crystal; symmetry; theory; result
CoHBO3; Cc, No. 9; r²SCAN; "largest site-resolved magnetic moment 2.43 Bohr magnetons; spontaneous magnetization 0.00 T; energy change from FM to the most stable non-FM ordering -23.7 meV per magnetic atom"
NiPoF6; R-3, No. 148; r2SCAN+U; "largest site-resolved magnetic moment 1.75 Bohr magnetons; spontaneous magnetization 0.00 T; energy change from FM to the most stable non-FM ordering -2 meV per magnetic atom"
Ta3Mn3C; P4mm, No. 99; r²SCAN; "largest site-resolved magnetic moment 3.72 Bohr magnetons; spontaneous magnetization 0.31 T; magnitude of the spin polarization at the Fermi level 17 %; energy change from FM to the most stable non-FM ordering -97 meV per magnetic atom"
LaBeSi; P63/mmc, No. 194; r²SCAN; "largest site-resolved magnetic moment 0.17 Bohr magnetons; spontaneous magnetization 0.11 T; magnitude of the spin polarization at the Fermi level 32 %; energy change from FM to the most stable non-FM ordering 15.2 meV per magnetic atom"